{"compound": "Mn3AlB4", "space_group": "Pmmm", "system": "neutral Al on the B site (Al_B) (3-fold site), 32 atoms per supercell", "method": "r2SCAN meta-GGA", "remark": "doubtful: the cells may be in different spin or electronic states, so their differences needn't come from the stated change", "average DOS within approximately ±0.4 eV of the Fermi level [states/eV per atom]": 0.402, "spin polarization near the Fermi level [%]": 9.90}
{"compound": "MgIn8Bi6", "space_group": "R-3", "method": "GGA-PBEsol", "average DOS within approximately ±0.4 eV of the Fermi level [states/eV per atom]": 0.410}
{"compound": "LiBa2RuO6", "space_group": "Fm-3m", "system": "Ni dopant on a Li site (Ni_Li), site fraction 1/4", "method": "HSE06 hybrid DFT", "average DOS within approximately ±0.4 eV of the Fermi level [states/eV per atom]": 0.177, "spin polarization near the Fermi level [%]": 85.52, "total spin moment ms of the cell [Bohr magnetons]": 7, "largest atomic spin magnetic moment [Bohr magnetons]": 1.769}
{"compound": "WTi8CrC10", "space_group": "C2/m", "method": "optB88-vdW", "average DOS within approximately ±0.4 eV of the Fermi level [states/eV per atom]": 0.286, "spin polarization near the Fermi level [%]": 12.60, "largest atomic spin magnetic moment [Bohr magnetons]": 1.651}
{"compound": "Hf12In3Ga", "space_group": "P4/mmm", "system": "neutral Hf vacancy (site 2 of 5), 32-atom cell", "method": "r2SCAN meta-GGA", "average DOS within approximately ±0.4 eV of the Fermi level [states/eV per atom]": 0.806}
{"compound": "PtAu4Ag", "space_group": "Cmmm", "system": "neutral Pt-on-Ag antisite, 36-atom cell", "method": "GGA-PBEsol", "average DOS within approximately ±0.4 eV of the Fermi level [states/eV per atom]": 0.339}
{"compound": "NaBa3Ru2O9", "space_group": "P-3m1", "method": "HSE06 hybrid DFT", "average DOS within approximately ±0.4 eV of the Fermi level [states/eV per atom]": 0.420}
{"compound": "Au8Al3", "space_group": "R-3c", "system": "Pb dopant on an Al site (Pb_Al) (site 3 of 3), site fraction 1/12", "method": "GGA-PBEsol", "average DOS within approximately ±0.4 eV of the Fermi level [states/eV per atom]": 0.211}